{"formula": "Mn2Ga2Si", "sg": "P-3m1", "xc": "DFT-PBEsol", "elastic tensor component C13 [GPa]": 49.37, "elastic tensor component C33 [GPa]": 295.2, "elastic tensor component C44 [GPa]": 66.64, "maximum local spin moment [μB]": 1.794, "magnetocrystalline anisotropy energy (MAE, easy axis positive) [meV/atom]": 0.139, "magnetocrystalline anisotropy energy per unit volume (positive values favor an easy axis) [MJ/m³]": 1.616}
{"formula": "ordered VSnS1.5Se2.5", "sg": "#156", "case": "↑↓↑↓ spin stacking of (10-10) planes", "xc": "r²SCAN+D3(BJ)", "density of states within about 0.4 eV of the Fermi energy [states/eV per atom]": 0.421, "maximum local spin moment [μB]": 1.323}
{"formula": "Pd5Ni4", "sg": "Immm", "case": "+2% uniaxial strain along [100]", "xc": "DFT-PBEsol", "volume per atom [A^3/atom]": 12.9}
{"formula": "CdTa2Mo", "sg": "#123", "xc": "PET-MAD-S 1.6 (machine-learned potential)", "E_f [eV/atom]": 0.12}